Calculated properties

transition-state theory on r2SCAN+rVV10 (no better than guessing on published processes) gives the initial uptake of methoxo(methyl)bis(methylcyclopentadienyl)hafnium after the inhibitor aniline (100 Pa; a full layer wherever it stays) on clean W(110) vs. amorphous SiO2 with 4.1 OH/nm² (at 10 Pa precursor) (remark: this method missed its lab check on sticking probabilities; first steps on ideal surfaces, not a film's selectivity; one patch of a glass that a learned potential made; the reference surface relaxed to a lower form; the slab has a lower form; this approach missed its lab check on selectivity; uptake on W(110) may be too high) a log10 of the relative uptake rate on W(110) versus SiO2 at 150 °C of -2.2, a log10 of the relative uptake rate on W(110) versus SiO2 at 250 °C of -2.6 and a log10 of the relative uptake rate on W(110) versus SiO2 at 350 °C of -2.3.